Calculated properties

Q: What does r²SCAN+rVV10 give for CrVO4 (Cc)?
A: The total magnetic moment per atom is 0.50 Bohr magnetons per atom.

Task: estimate the r²SCAN+U result for Fe4 Li2 O7 (P21).
Answer: mean atomic volume 12.4 A^3/atom

Task: estimate the HSE result for Ca1 Hf1 Lu2 O6 (P-1).
Answer: calculated band gap 6.47 eV

Task: estimate the HSE result for Al1 N6 P2 Ta1 (C2/c).
Answer: calculated minimum direct band gap 2.16 eV

Q: What does HSE give for K1 Se3 Ta1 (Cmc21)?
A: The calculated minimum direct band gap is 0.36 eV and the mass density is 5.18 g cm⁻³.

Q: What does r²SCAN give for Li2 Na1 P1 (Pmmn)?
A: The total magnetic moment per atom is 0.00 Bohr magnetons per atom.

Task: estimate the r²SCAN+rVV10 result for Pr2O2Te (I4/mmm) (remark: 4f moments left out).
Answer: total magnetic moment per atom 0.00 Bohr magnetons per atom

Task: estimate the r²SCAN result for N4 Si3 Sr1 (P31c).
Answer: mass density 3.81 g cm⁻³ and atomisation energy per atom 5.51 eV/atom

Task: estimate the r²SCAN+rVV10 result for BaBe2P2 (P-3m1).
Answer: formation energy per atom -0.73 eV/atom

Q: What does r²SCAN+U give for Fe4 K2 O7 (P-31m)?
A: The mass density is 4.26 g cm⁻³ and the signed distance to the hull of all other phases (positive above) is -8 meV atom⁻¹.

Task: estimate the HSE result for I6 La1 Zr1 (P2/m).
Answer: calculated minimum direct band gap 1.12 eV

Task: estimate the GGA-PBEsol result for Co1 Sc3 (C2/m).
Answer: mean atomic volume 19.5 A^3/atom